[HSE06] wurtzite GaN (space group P63mc), interstitial Ti, charge +3, spin 1/2, about Cs symmetry, nucleus: Ga with 4 N at 1.94 to 2.00 Å, 3.64 Å from the atom with the most spin, mean of 2 alike: e²qQ/h for ⁶⁹Ga = 15.0 MHz, asymmetry parameter η = 0.36, ∫(ρ↑ − ρ↓) dV over the atom's Voronoi cell = 0.002 electrons, integrated s spin density inside the atomic PAW sphere = 0.001 electrons, local p-channel spin population (PAW-sphere projection) = 0.001 electrons
[DD-PBE0 on HSE06 geometries] ZnGaInO₄ (space group P2/m), interstitial H complexed with a Zn vacancy defect (Hᵢ–v_Zn), Ga and Zn ordered in rows, charge 0, spin 1/2, about C1 symmetry, nucleus: Ga with 5 O at 1.87 to 2.11 Å, 1.89 Å from the atom with the most spin (remark: this charge is never the stable one): e²qQ/h for ⁶⁹Ga = -12.9 MHz, ∫(ρ↑ − ρ↓) dV over the atom's Voronoi cell = -0.011 electrons
[r2SCAN on HSE06 geometries] β-Ga₂O₃, Ga-site Zn (Zn_Ga), charge +1, spin 1, on the Ga site with 4 O at a mean 1.84 Å, about Cs symmetry, nucleus: Ga with 6 O at 1.93 to 2.09 Å, 3.36 Å from the atom with the most spin, mean of 2 alike: e²qQ/h for ⁶⁹Ga = -14.8 MHz, ∫(ρ↑ − ρ↓) dV over the atom's Voronoi cell = -0.003 electrons